Simulation summary

1. Σ31 (7-32)[11-2] symmetric tilt grain boundary in bcc W: r2SCAN radius of the largest interstitial hole, to the nearest nucleus 2.22 Å
2. the Σ73 (830)[001] symmetric tilt grain boundary in fcc Ir: r2SCAN radius of the largest interstitial hole, to the nearest nucleus 2.23 Å
3. the Σ3 (552)/(112)[1-10] asymmetric tilt grain boundary in fcc Rh: r2SCAN radius of the largest interstitial hole, to the nearest nucleus 2.05 Å
4. Σ11 (441)/(-2-25)[1-10] asymmetric tilt grain boundary in CsCl-type RuAl: r2SCAN radius of the largest interstitial hole, to the nearest nucleus 2.13 Å